First-principles data

Q: What does ωB97M-V//r2SCAN+rVV10 give for the reaction Si2H6(g) → SiH3* + SiH3* (dissociative adsorption) at two atoms of one trimer (bare As and bare As) on (2×2) reconstruction of clean GaAs(111)B (1.66 nm² cell) (remark: not checked against measurements)?
A: The energy of adsorption before reaction, with negative values for bound states is -0.51 eV and the energy of the product relative to the separated reactants is -0.58 eV.

Task: estimate the rev-vdW-DF2//r2SCAN+rVV10 result for the etch step (*Si)3SiBr + HCl(g) → (*Si)2SiBrCl + *SiH (HCl breaking the Si-Si back bond) on Br/Si(111) at a coverage of one Br on every top-layer Si atom (1.15 nm² cell) (remark: not checked against measurements).
Answer: energy change on adsorption of the intact reactant (negative if bound) -0.18 eV and E(product) − E(separated reactants) 1.87 eV

Q: What does rev-vdW-DF2//r2SCAN+rVV10 give for the ligand transfer O* + SF4 → O-SF3* + F*, which hands F to a top La atom (originally bonded to 6 O) on bare hexagonal La2O3(0001) (1.20 nm² cell) (remark: not checked against measurements)?
A: The energy of adsorption before the reaction step (negative if bound) is -1.29 eV, the E(product) − E(separated reactants) is -1.61 eV and the product energy relative to the isolated reactants, at the most favourable site found is -2.61 eV.

Task: estimate the r2SCAN+rVV10 result for the reaction Ta(NMe2)5 → Ta(NMe2)4* + NMe2* (dissociative adsorption) on unpassivated Cu(111) surface (0.88 nm² cell) (remark: not checked against measurements).
Answer: energy of adsorption before reaction, with negative values for bound states -1.31 eV and energy of the product relative to the separated reactants -0.81 eV

Task: estimate the r2SCAN+rVV10 result for the reaction MeOH → OMe* + H* (dissociative adsorption) on bare anatase TiO2(101) (1.16 nm² cell) (remark: not checked against measurements).
Answer: energy change on reactant adsorption (adsorbed minus separated) -1.18 eV and energy of reaction from isolated reactants to product -0.93 eV

Task: estimate the r2SCAN+rVV10 result for the reaction O-H* + ZnEt2 → O-ZnEt* + C2H6 (first ligand exchange) on hydroxylated bixbyite Y2O3(111), with 3.1 bridging OH per nm² (1.94 nm² cell) (remark: not checked against measurements).
Answer: energy of adsorption before reaction, with negative values for bound states -1.45 eV, reaction energy with both reactants and products at infinite separation -1.28 eV, reaction energy ΔE, separated reactants → adsorbed products (before desorption) -1.51 eV and desorption energy of the gas-phase product 0.23 eV

Q: What does rev-vdW-DF2//r2SCAN+rVV10 give for the reaction O-AlMeCl* + H2O → O-AlCl(OH)* + CH4 (co-reactant's ligand exchange; following O-H* + AlMe2Cl → O-AlMeCl* + CH4; the grafted Al is bonded to one O and one OH of the surface) on hydroxylated monoclinic HfO2(-111), with 2.3 terminal OH and 2.3 bridging OH per nm² (1.31 nm² cell) (remark: not checked against measurements)?
A: The energy of adsorption before reaction, with negative values for bound states is -1.28 eV, the reaction energy with both reactants and products at infinite separation is -1.35 eV, the reaction energy at the most stable site found, from separated reactants to separated products is -1.76 eV, the reaction energy ΔE, separated reactants → adsorbed products (before desorption) is -1.58 eV and the desorption energy of the gas-phase product is 0.23 eV.

Task: estimate the HSE06-D3(BJ)//r2SCAN+rVV10 with a ωB97M-V cluster correction result for the etch step (*CH2)SiF3 + H2O(g) → *CH3 + SiF3(OH)(g) (H2O breaking the last Si-C back bond) on α-cristobalite SiO₂(101) slab terminated by 4.9 single Si–OH groups per nm² of surface (1.63 nm² cell) (remark: not checked against measurements).
Answer: energy change on adsorption of the intact reactant (negative if bound) -0.57 eV, E_rxn (non-interacting products minus non-interacting reactants) -0.63 eV, energy of the adsorbed products relative to the separated reactants -1.31 eV and desorption energy E_des of the volatile product 0.69 eV

Q: What does r2SCAN+rVV10 give for the reaction PH3(g) + CH3* → PH2* + CH4(g) (exchange with a surface group; the molecule's H atom bonds to the surface group's C atom, and the rest of the molecule stays on the surface) at a surface Ga atom on otherwise clean GaP(110) (a neighbouring P bears H, 1.25 nm² cell) (remark: not checked against measurements)?
A: The energy change on reactant adsorption (adsorbed minus separated) is -0.95 eV, the E_rxn (non-interacting reactants to non-interacting products) is -0.70 eV, the ΔE (separated reactants → adsorbed products, before desorption) is -0.94 eV and the E_des of the gas-phase product is 0.25 eV.

Q: What does r2SCAN+rVV10 give for the ligand transfer F* + Ga(NMe2)3 → NMe2* + GaF(NMe2)2, which hands NMe2 to a top In atom (originally bonded to 3 O and 3 F) on fluorinated In₂O₃(111) surface of the bixbyite phase at a F coverage of 3.4 nm⁻² (1.78 nm² cell) (remark: not checked against measurements; the reagent may bind far more strongly at the surface's O)?
A: The energy of adsorption before the reaction step (negative if bound) is -3.06 eV.

Q: What does ωB97M-V//r2SCAN+rVV10 give for the reaction N-H* + SiHCl3 → N-SiHCl2* + HCl (first ligand exchange) on β-Si3N4(0001) with 6.0 NH2 and 6.0 NH per nm² (1.50 nm² cell) (remark: not checked against measurements)?
A: The energy of adsorption before reaction, with negative values for bound states is -0.72 eV.

Q: What does r2SCAN+rVV10 give for the reaction Mg(C5H5)2(g) → MgC5H5* + C5H5* (dissociative adsorption; MgC5H5 goes to the N atom and C5H5 to the In atom) at two top atoms that face each other across a trough (bare In and bare N) on clean (112̄0) face of InN (1.40 nm² cell) (remark: not checked against measurements)?
A: The energy of adsorption before reaction, with negative values for bound states is -2.08 eV and the energy of the product relative to the separated reactants is -0.84 eV.

Q: What does ωB97M-V//r2SCAN+rVV10 give for the ligand transfer F* + TiCl4 → Cl* + TiFCl3, which hands Cl to a top In atom (originally bonded to 6 F; already with 2 Cl in place of as many F) on InF3(01-12) (1.17 nm² cell) (remark: not checked against measurements)?
A: The energy of adsorption before the reaction step (negative if bound) is -1.91 eV.

Task: estimate the rev-vdW-DF2//r2SCAN+rVV10 result for the reaction O-InEt2* + H2O → O-InEt(OH)* + C2H6 (co-reactant's ligand exchange; following O-H* + InEt3 → O-InEt2* + C2H6; the grafted In is bonded to one O and one OH of the surface) on hydroxylated wurtzite ZnO(0001) with 5.6×10¹⁴ cm⁻² bridging OH groups (1.08 nm² cell) (remark: not checked against measurements; the polar slab has an unscreened field).
Answer: energy of adsorption before reaction, with negative values for bound states -1.30 eV, reaction energy with both reactants and products at infinite separation -1.03 eV, reaction energy at the most stable site found, from separated reactants to separated products -1.08 eV, reaction energy ΔE, separated reactants → adsorbed products (before desorption) -1.30 eV and desorption energy of the gas-phase product 0.27 eV

Q: What does RPBE//r2SCAN+rVV10 give for the reaction SnH4(g) → SnH3* + H* (dissociative adsorption) at the two atoms of one dimer (bare Ge and bare Ge) on Cl/Ge(001)-(2×1), Cl-covered everywhere but the reaction site (2.56 nm² cell) (remark: not checked against measurements)?
A: The energy of adsorption before reaction, with negative values for bound states is -0.29 eV and the energy of the product relative to the separated reactants is -1.17 eV.

Task: estimate the HSE06-D3(BJ)//r2SCAN+rVV10 with a ωB97M-V cluster correction result for the etch step (*Ge)(*Si)GeF2 + HF(g) → (*Si)GeF3 + *GeH (HF breaking the Ge-Ge back bond; once the site has reacted with 1 F2) on (2×1) Si₀.₅Ge₀.₅(100) with one fluorine atom chemisorbed on each atom of the surface dimers (at the Ge that starts bonded to F at 1.72, F at 1.78, Si at 2.40 and Ge at 2.43 Å, whose 2.43 Å bond breaks, 1.22 nm² cell) (remark: not checked against measurements; one random arrangement of the alloy).
Answer: energy change on adsorption of the intact reactant (negative if bound) -0.48 eV and E(product) − E(separated reactants) 0.06 eV

Q: What does HSE06-D3(BJ)//r2SCAN+rVV10 with a ωB97M-V cluster correction give for the etch step (*C)3Si(OH) + H2O(g) → (*C)2Si(OH)2 + *CH (H2O breaking the Si-C back bond) on 4H-SiC(0001), with one H on each top Si atom (0.98 nm² cell) (remark: not checked against measurements; on the hexagonally stacked one of this polytype's two terraces)?
A: The energy change on adsorption of the intact reactant (negative if bound) is -0.34 eV and the E(product) − E(separated reactants) is 1.36 eV.

Task: estimate the rev-vdW-DF2//r2SCAN+rVV10 result for the ligand transfer F* + SnCl4 → Cl* + SnFCl3, which hands Cl to a top Al atom (originally bonded to 2 O and 2 F) on α-Al₂O₃(0001) slab with a fluorinated surface holding 10.2 F per nm² (1.37 nm² cell) (remark: not checked against measurements; the starting site has a lower form).
Answer: energy of adsorption before the reaction step (negative if bound) -0.51 eV, energy of the separated products relative to the separated reactants 0.54 eV, reaction energy before product desorption, relative to the separated reactants -0.33 eV and desorption energy of the volatile product 0.86 eV

Q: What does RPBE//r2SCAN+rVV10 give for the reaction O-H* + SiH3(NiPr2) → O-SiH3* + HNiPr2 (first ligand exchange) on hydroxylated rutile SnO2(110), with 4.7 terminal OH and 4.7 bridging OH per nm² (1.29 nm² cell) (remark: not checked against measurements; sensitive to the slab's thickness)?
A: The energy of adsorption before reaction, with negative values for bound states is 0.43 eV.

Q: What does HSE06-D3(BJ)//r2SCAN+rVV10 give for the ligand transfer F* + B(CH3)3 → CH3* + BF(CH3)2, which hands CH3 to a top Ga atom (originally bonded to 3 F and 2 O) on fluorinated β-Ga₂O₃ (010) surface with an F coverage of 11.6 nm⁻² (1.37 nm² cell) (remark: not checked against measurements; the surface is metastable, as it has a lower form)?
A: The energy of adsorption before the reaction step (negative if bound) is -0.49 eV, the energy of the separated products relative to the separated reactants is -0.67 eV, the reaction energy before product desorption, relative to the separated reactants is -1.66 eV and the desorption energy of the volatile product is 0.99 eV.

Task: estimate the r2SCAN+rVV10 result for the ligand transfer Cl* + CF3COOH → CF3COO* + HCl, which hands CF3COO to a top Mg atom (originally bonded to 5 Cl) on MgCl2(10-14) (1.56 nm² cell) (remark: not checked against measurements).
Answer: energy of adsorption before the reaction step (negative if bound) -1.04 eV, energy of the separated products relative to the separated reactants -0.10 eV, reaction energy before product desorption, relative to the separated reactants -0.49 eV, desorption energy of the volatile product 0.39 eV and ΔE_r between separated reactants and separated products, surface in its lowest-lying structure found -0.23 eV

Q: What does rev-vdW-DF2//r2SCAN+rVV10 give for the etch step (*C)2(*CH)CH + I(g) → (*C)2(*CH)C• + HI(g) (I• taking H) on hydrogen-terminated diamond(100) (2×1), a single H on every dimer atom (1.01 nm² cell) (remark: not checked against measurements; the gas has taken charge in one state, which semilocal DFT tends to put too low; without the halogen atom's spin-orbit coupling)?
A: The energy of adsorption before the reaction step (negative if bound) is -0.62 eV.

Q: What does HSE06-D3(BJ)//r2SCAN+rVV10 give for the ligand transfer F* + In(CH3)3 → CH3* + InF(CH3)2, which hands CH3 to a top Li atom (originally bonded to 5 F) on LiF(100) (1.18 nm² cell) (remark: not checked against measurements)?
A: The energy of adsorption before the reaction step (negative if bound) is -0.98 eV.

Q: What does HSE06-D3(BJ)//r2SCAN+rVV10 give for the reaction AsH2C(CH3)3(g) + Cl* → AsHC(CH3)3* + HCl(g) (exchange with a surface group; the molecule's H atom bonds to the surface group's Cl atom, and the rest of the molecule stays on the surface) at a surface In atom on otherwise clean InAs(110) surface (a neighbouring As bears H, 1.57 nm² cell) (remark: not checked against measurements)?
A: The energy of adsorption before reaction, with negative values for bound states is -1.33 eV and the reaction energy with both reactants and products at infinite separation is 0.54 eV.

Task: estimate the rev-vdW-DF2//r2SCAN+rVV10 result for the ligand transfer F* + AlCl3 → Cl* + AlFCl2, which hands Cl to the added Al atom (originally bonded to 5 F) on α-AlF₃(011̄2) with a single AlF₃ ad-unit (1.92 nm² cell) (remark: not checked against measurements).
Answer: energy of adsorption before the reaction step (negative if bound) -2.10 eV, energy of the separated products relative to the separated reactants 0.07 eV, reaction energy before product desorption, relative to the separated reactants -1.23 eV and desorption energy of the volatile product 1.30 eV

Task: estimate the HSE06-D3(BJ)//r2SCAN+rVV10 result for the reaction NH3 → NH2* + H* (dissociative adsorption) on adsorbate-free MgO(100) (1.41 nm² cell) (remark: not checked against measurements).
Answer: energy of adsorption before reaction, with negative values for bound states -0.67 eV

Q: What does rev-vdW-DF2//r2SCAN+rVV10 give for the ligand transfer F* + TiCl4 → Cl* + TiFCl3, which hands Cl to a top Hf atom (originally bonded to 6 F) on amorphous HfF4 (1.39 nm² cell) (remark: not checked against measurements; one site of one small amorphous model)?
A: The energy of adsorption before the reaction step (negative if bound) is -0.58 eV, the energy of the separated products relative to the separated reactants is 0.01 eV, the reaction energy before product desorption, relative to the separated reactants is -0.51 eV and the desorption energy of the volatile product is 0.52 eV.

Task: estimate the rev-vdW-DF2//r2SCAN+rVV10 result for the ligand transfer Cl* + Hhfac → hfac* + HCl, which hands hfac to the added Co atom (originally bonded to 4 Cl) on CoCl₂(101̄4) + 1 CoCl₂ unit (1.49 nm² cell) (remark: not checked against measurements).
Answer: energy of adsorption before the reaction step (negative if bound) -0.87 eV, energy of the separated products relative to the separated reactants -0.46 eV, reaction energy before product desorption, relative to the separated reactants -0.66 eV and desorption energy of the volatile product 0.20 eV

Q: What does r2SCAN+rVV10 give for the reaction H2O(g) + H* → OH* + H2(g) (exchange with a surface group; the molecule's H atom bonds to the surface group's H atom, and the rest of the molecule stays on the surface) at a surface Al atom on otherwise clean AlN(112̄0) (1.07 nm² cell) (remark: not checked against measurements)?
A: The energy change on reactant adsorption (adsorbed minus separated) is -2.15 eV, the E_rxn (non-interacting reactants to non-interacting products) is -0.67 eV, the ΔE (separated reactants → adsorbed products, before desorption) is -0.95 eV and the E_des of the gas-phase product is 0.28 eV.

Task: estimate the ωB97M-V//r2SCAN+rVV10 result for the reaction AsH2C(CH3)3(g) + Cl* → AsHC(CH3)3* + HCl(g) (exchange with a surface group; the molecule's H atom bonds to the surface group's Cl atom, and the rest of the molecule stays on the surface) at a surface Al atom on otherwise clean AlAs(110) surface (a neighbouring As bears H, 1.36 nm² cell) (remark: not checked against measurements).
Answer: energy of adsorption before reaction, with negative values for bound states -1.26 eV and reaction energy with both reactants and products at infinite separation 1.30 eV

Q: What does rev-vdW-DF2//r2SCAN+rVV10 give for the reaction O-H* + TaCl5 → O-TaCl4* + HCl (first ligand exchange) on hydroxylated m-ZrO₂(1̄11) with 4.5 bridging OH groups per nm² (1.33 nm² cell) (remark: not checked against measurements; a more strongly bound state lies off this path)?
A: The energy of adsorption before reaction, with negative values for bound states is -2.34 eV.

Q: What does r2SCAN+rVV10 give for the etch step NF3(g) → F (on 2 Zn) + NF2 (on 1 O) (NF3 breaking its N-F bond) on bare amorphous InGaZnO4 (1.16 nm² cell) (remark: not checked against measurements; one patch of a glass that a learned potential made)?
A: The energy change on adsorption of the intact reactant (negative if bound) is -0.50 eV and the E(product) − E(separated reactants) is -1.99 eV.